Computed values

gaseous GaH3(C2H4), name: (ethylene)trihydridogallium
functional: binary-encounter-Bethe (BEB) theory on Hartree-Fock orbitals with an ωB97M-V threshold
remark: not checked against measurements
electron-impact ionization rate coefficient (Maxwellian electrons, kT = 2 eV): 2.7e-16 m³/s
electron-impact ionization rate coefficient (Maxwellian electrons, kT = 3 eV): 2.2e-15 m³/s
electron-impact ionization rate coefficient (Maxwellian electrons, kT = 5 eV): 1.4e-14 m³/s
electron-impact ionization rate coefficient (Maxwellian electrons, kT = 10 eV): 6.9e-14 m³/s

gaseous NiPr, name: isopropylnitrene
functional: binary-encounter-Bethe (BEB) theory on Hartree-Fock orbitals with an ωB97M-V threshold
remark: not checked against measurements
electron-impact ionization rate coefficient (Maxwellian electrons, kT = 2 eV): 1.3e-16 m³/s
electron-impact ionization rate coefficient (Maxwellian electrons, kT = 3 eV): 1.2e-15 m³/s
electron-impact ionization rate coefficient (Maxwellian electrons, kT = 5 eV): 9.4e-15 m³/s
electron-impact ionization rate coefficient (Maxwellian electrons, kT = 10 eV): 5.7e-14 m³/s

gaseous Mg(OAc), name: (acetato)magnesium
functional: binary-encounter-Bethe (BEB) theory on Hartree-Fock orbitals with an ωB97M-V threshold
remark: not checked against measurements
electron-impact ionization rate coefficient (Maxwellian electrons, kT = 2 eV): 1.1e-15 m³/s
electron-impact ionization rate coefficient (Maxwellian electrons, kT = 3 eV): 4.7e-15 m³/s
electron-impact ionization rate coefficient (Maxwellian electrons, kT = 5 eV): 1.9e-14 m³/s
electron-impact ionization rate coefficient (Maxwellian electrons, kT = 10 eV): 7.5e-14 m³/s

gaseous Cr(acac)3, name: tris(acetylacetonato)chromium
functional: binary-encounter-Bethe (BEB) theory on Hartree-Fock orbitals with an ωB97M-V threshold
remark: not checked against measurements; its ionization threshold is unsure; Hartree-Fock's electronic state may differ from DFT's
electron-impact ionization rate coefficient (Maxwellian electrons, kT = 2 eV): 1.5e-15 m³/s
electron-impact ionization rate coefficient (Maxwellian electrons, kT = 3 eV): 9.4e-15 m³/s
electron-impact ionization rate coefficient (Maxwellian electrons, kT = 5 eV): 5.5e-14 m³/s
electron-impact ionization rate coefficient (Maxwellian electrons, kT = 10 eV): 2.8e-13 m³/s

gaseous ZrCl3(NMe2), name: trichloro(dimethylamido)zirconium
functional: binary-encounter-Bethe (BEB) theory on Hartree-Fock orbitals with an ωB97M-V threshold
remark: not checked against measurements; Hartree-Fock's electronic state may differ from DFT's
electron-impact ionization rate coefficient (Maxwellian electrons, kT = 2 eV): 3.5e-16 m³/s
electron-impact ionization rate coefficient (Maxwellian electrons, kT = 3 eV): 3.2e-15 m³/s
electron-impact ionization rate coefficient (Maxwellian electrons, kT = 5 eV): 2.3e-14 m³/s
electron-impact ionization rate coefficient (Maxwellian electrons, kT = 10 eV): 1.3e-13 m³/s

gaseous MoOI2, name: diiodooxomolybdenum
functional: binary-encounter-Bethe (BEB) theory on Hartree-Fock orbitals with an ωB97M-V threshold
remark: not checked against measurements; its ionization threshold is unsure; Hartree-Fock's electronic state may differ from DFT's
electron-impact ionization rate coefficient (Maxwellian electrons, kT = 2 eV): 6e-16 m³/s
electron-impact ionization rate coefficient (Maxwellian electrons, kT = 3 eV): 4.6e-15 m³/s
electron-impact ionization rate coefficient (Maxwellian electrons, kT = 5 eV): 2.7e-14 m³/s
electron-impact ionization rate coefficient (Maxwellian electrons, kT = 10 eV): 1.2e-13 m³/s

gaseous WO2(OH), name: hydroxodioxotungsten
functional: binary-encounter-Bethe (BEB) theory on Hartree-Fock orbitals with an ωB97M-V threshold
remark: not checked against measurements; Hartree-Fock's electronic state may differ from DFT's
electron-impact ionization rate coefficient (Maxwellian electrons, kT = 2 eV): 9.8e-17 m³/s
electron-impact ionization rate coefficient (Maxwellian electrons, kT = 3 eV): 9.4e-16 m³/s
electron-impact ionization rate coefficient (Maxwellian electrons, kT = 5 eV): 7.4e-15 m³/s
electron-impact ionization rate coefficient (Maxwellian electrons, kT = 10 eV): 4.5e-14 m³/s

gaseous ReO3(OH), name: hydroxotrioxorhenium
functional: binary-encounter-Bethe (BEB) theory on Hartree-Fock orbitals with an ωB97M-V threshold
remark: not checked against measurements; Hartree-Fock's electronic state may differ from DFT's
electron-impact ionization rate coefficient (Maxwellian electrons, kT = 2 eV): 5.7e-17 m³/s
electron-impact ionization rate coefficient (Maxwellian electrons, kT = 3 eV): 7e-16 m³/s
electron-impact ionization rate coefficient (Maxwellian electrons, kT = 5 eV): 6.4e-15 m³/s
electron-impact ionization rate coefficient (Maxwellian electrons, kT = 10 eV): 4.4e-14 m³/s

gaseous MoCl2(PMe3), name: dichloro(trimethylphosphine)molybdenum
functional: binary-encounter-Bethe (BEB) theory on Hartree-Fock orbitals with an ωB97M-V threshold
remark: not checked against measurements; Hartree-Fock's electronic state may differ from DFT's
electron-impact ionization rate coefficient (Maxwellian electrons, kT = 2 eV): 7.5e-16 m³/s
electron-impact ionization rate coefficient (Maxwellian electrons, kT = 3 eV): 5.5e-15 m³/s
electron-impact ionization rate coefficient (Maxwellian electrons, kT = 5 eV): 3.4e-14 m³/s
electron-impact ionization rate coefficient (Maxwellian electrons, kT = 10 eV): 1.7e-13 m³/s

gaseous InMeI, name: iodo(methyl)indium
functional: binary-encounter-Bethe (BEB) theory on Hartree-Fock orbitals with an ωB97M-V threshold
remark: not checked against measurements
electron-impact ionization rate coefficient (Maxwellian electrons, kT = 2 eV): 9.2e-16 m³/s
electron-impact ionization rate coefficient (Maxwellian electrons, kT = 3 eV): 5.6e-15 m³/s
electron-impact ionization rate coefficient (Maxwellian electrons, kT = 5 eV): 2.8e-14 m³/s
electron-impact ionization rate coefficient (Maxwellian electrons, kT = 10 eV): 1.1e-13 m³/s

gaseous CuCp(PMe3), name: (cyclopentadienyl)(trimethylphosphine)copper
functional: binary-encounter-Bethe (BEB) theory on Hartree-Fock orbitals with an ωB97M-V threshold
remark: not checked against measurements; Hartree-Fock's electronic state may differ from DFT's
electron-impact ionization rate coefficient (Maxwellian electrons, kT = 2 eV): 1.6e-15 m³/s
electron-impact ionization rate coefficient (Maxwellian electrons, kT = 3 eV): 8e-15 m³/s
electron-impact ionization rate coefficient (Maxwellian electrons, kT = 5 eV): 3.8e-14 m³/s
electron-impact ionization rate coefficient (Maxwellian electrons, kT = 10 eV): 1.7e-13 m³/s

gaseous ZnMe(SiH3), name: methyl(silyl)zinc
functional: binary-encounter-Bethe (BEB) theory on Hartree-Fock orbitals with an ωB97M-V threshold
remark: not checked against measurements
electron-impact ionization rate coefficient (Maxwellian electrons, kT = 2 eV): 3.6e-16 m³/s
electron-impact ionization rate coefficient (Maxwellian electrons, kT = 3 eV): 2.7e-15 m³/s
electron-impact ionization rate coefficient (Maxwellian electrons, kT = 5 eV): 1.7e-14 m³/s
electron-impact ionization rate coefficient (Maxwellian electrons, kT = 10 eV): 8e-14 m³/s

gaseous GeMe2(NMe2), name: (dimethylamido)dimethylgermanium
functional: binary-encounter-Bethe (BEB) theory on Hartree-Fock orbitals with an ωB97M-V threshold
remark: not checked against measurements
electron-impact ionization rate coefficient (Maxwellian electrons, kT = 2 eV): 9.2e-16 m³/s
electron-impact ionization rate coefficient (Maxwellian electrons, kT = 3 eV): 5e-15 m³/s
electron-impact ionization rate coefficient (Maxwellian electrons, kT = 5 eV): 2.6e-14 m³/s
electron-impact ionization rate coefficient (Maxwellian electrons, kT = 10 eV): 1.2e-13 m³/s

gaseous MoF4(NH2), name: amidotetrafluoromolybdenum
functional: binary-encounter-Bethe (BEB) theory on Hartree-Fock orbitals with an ωB97M-V threshold
remark: not checked against measurements; Hartree-Fock's electronic state may differ from DFT's
electron-impact ionization rate coefficient (Maxwellian electrons, kT = 2 eV): 6.3e-17 m³/s
electron-impact ionization rate coefficient (Maxwellian electrons, kT = 3 eV): 6.1e-16 m³/s
electron-impact ionization rate coefficient (Maxwellian electrons, kT = 5 eV): 5.3e-15 m³/s
electron-impact ionization rate coefficient (Maxwellian electrons, kT = 10 eV): 3.9e-14 m³/s

gaseous BF3(NHMe2), name: (dimethylamine)trifluoroboron
functional: binary-encounter-Bethe (BEB) theory on Hartree-Fock orbitals with an ωB97M-V threshold
remark: not checked against measurements; its ionization threshold is unsure
electron-impact ionization rate coefficient (Maxwellian electrons, kT = 2 eV): 4e-17 m³/s
electron-impact ionization rate coefficient (Maxwellian electrons, kT = 3 eV): 5.8e-16 m³/s
electron-impact ionization rate coefficient (Maxwellian electrons, kT = 5 eV): 6.3e-15 m³/s
electron-impact ionization rate coefficient (Maxwellian electrons, kT = 10 eV): 4.9e-14 m³/s

gaseous Ti(OiPr)4, name: tetraisopropoxotitanium (TTIP)
functional: binary-encounter-Bethe (BEB) theory on Hartree-Fock orbitals with an ωB97M-V threshold
remark: not checked against measurements; Hartree-Fock's electronic state may differ from DFT's
electron-impact ionization rate coefficient (Maxwellian electrons, kT = 2 eV): 4.7e-16 m³/s
electron-impact ionization rate coefficient (Maxwellian electrons, kT = 3 eV): 4.7e-15 m³/s
electron-impact ionization rate coefficient (Maxwellian electrons, kT = 5 eV): 3.8e-14 m³/s
electron-impact ionization rate coefficient (Maxwellian electrons, kT = 10 eV): 2.3e-13 m³/s

gaseous AlCl2Br, name: bromodichloroaluminium
functional: binary-encounter-Bethe (BEB) theory on Hartree-Fock orbitals with an ωB97M-V threshold
remark: not checked against measurements
electron-impact ionization rate coefficient (Maxwellian electrons, kT = 2 eV): 1.9e-16 m³/s
electron-impact ionization rate coefficient (Maxwellian electrons, kT = 3 eV): 2e-15 m³/s
electron-impact ionization rate coefficient (Maxwellian electrons, kT = 5 eV): 1.5e-14 m³/s
electron-impact ionization rate coefficient (Maxwellian electrons, kT = 10 eV): 8.5e-14 m³/s

gaseous GaBr2, name: gallium dibromide
functional: binary-encounter-Bethe (BEB) theory on Hartree-Fock orbitals with an ωB97M-V threshold
remark: not checked against measurements
electron-impact ionization rate coefficient (Maxwellian electrons, kT = 2 eV): 3.7e-16 m³/s
electron-impact ionization rate coefficient (Maxwellian electrons, kT = 3 eV): 3e-15 m³/s
electron-impact ionization rate coefficient (Maxwellian electrons, kT = 5 eV): 1.8e-14 m³/s
electron-impact ionization rate coefficient (Maxwellian electrons, kT = 10 eV): 8.7e-14 m³/s

gaseous Ru(acac)(CO)2, name: (acetylacetonato)dicarbonylruthenium
functional: binary-encounter-Bethe (BEB) theory on Hartree-Fock orbitals with an ωB97M-V threshold
remark: not checked against measurements; Hartree-Fock's electronic state may differ from DFT's
electron-impact ionization rate coefficient (Maxwellian electrons, kT = 2 eV): 5.4e-16 m³/s
electron-impact ionization rate coefficient (Maxwellian electrons, kT = 3 eV): 4e-15 m³/s
electron-impact ionization rate coefficient (Maxwellian electrons, kT = 5 eV): 2.6e-14 m³/s
electron-impact ionization rate coefficient (Maxwellian electrons, kT = 10 eV): 1.4e-13 m³/s

gaseous Zn(OiPr), name: isopropoxozinc
functional: binary-encounter-Bethe (BEB) theory on Hartree-Fock orbitals with an ωB97M-V threshold
remark: not checked against measurements
electron-impact ionization rate coefficient (Maxwellian electrons, kT = 2 eV): 3.7e-16 m³/s
electron-impact ionization rate coefficient (Maxwellian electrons, kT = 3 eV): 2.6e-15 m³/s
electron-impact ionization rate coefficient (Maxwellian electrons, kT = 5 eV): 1.6e-14 m³/s
electron-impact ionization rate coefficient (Maxwellian electrons, kT = 10 eV): 8.1e-14 m³/s

gaseous GaH3, name: gallium trihydride
functional: binary-encounter-Bethe (BEB) theory on Hartree-Fock orbitals with an ωB97M-V threshold
remark: not checked against measurements
electron-impact ionization rate coefficient (Maxwellian electrons, kT = 2 eV): 1.2e-16 m³/s
electron-impact ionization rate coefficient (Maxwellian electrons, kT = 3 eV): 1.1e-15 m³/s
electron-impact ionization rate coefficient (Maxwellian electrons, kT = 5 eV): 7.2e-15 m³/s
electron-impact ionization rate coefficient (Maxwellian electrons, kT = 10 eV): 3.5e-14 m³/s

gaseous Mg(SiH3)Cl, name: chloro(silyl)magnesium
functional: binary-encounter-Bethe (BEB) theory on Hartree-Fock orbitals with an ωB97M-V threshold
remark: not checked against measurements
electron-impact ionization rate coefficient (Maxwellian electrons, kT = 2 eV): 3.6e-16 m³/s
electron-impact ionization rate coefficient (Maxwellian electrons, kT = 3 eV): 3e-15 m³/s
electron-impact ionization rate coefficient (Maxwellian electrons, kT = 5 eV): 1.9e-14 m³/s
electron-impact ionization rate coefficient (Maxwellian electrons, kT = 10 eV): 8.8e-14 m³/s

gaseous La(SH)3, name: tris(sulfanyl)lanthanum
functional: binary-encounter-Bethe (BEB) theory on Hartree-Fock orbitals with an ωB97M-V threshold
remark: not checked against measurements; Hartree-Fock's electronic state may differ from DFT's
electron-impact ionization rate coefficient (Maxwellian electrons, kT = 2 eV): 8.1e-16 m³/s
electron-impact ionization rate coefficient (Maxwellian electrons, kT = 3 eV): 5.9e-15 m³/s
electron-impact ionization rate coefficient (Maxwellian electrons, kT = 5 eV): 3.4e-14 m³/s
electron-impact ionization rate coefficient (Maxwellian electrons, kT = 10 eV): 1.5e-13 m³/s

gaseous BF(OH), name: fluoro(hydroxo)boron
functional: binary-encounter-Bethe (BEB) theory on Hartree-Fock orbitals with an ωB97M-V threshold
remark: not checked against measurements
electron-impact ionization rate coefficient (Maxwellian electrons, kT = 2 eV): 9.3e-17 m³/s
electron-impact ionization rate coefficient (Maxwellian electrons, kT = 3 eV): 6.4e-16 m³/s
electron-impact ionization rate coefficient (Maxwellian electrons, kT = 5 eV): 4e-15 m³/s
electron-impact ionization rate coefficient (Maxwellian electrons, kT = 10 eV): 2.2e-14 m³/s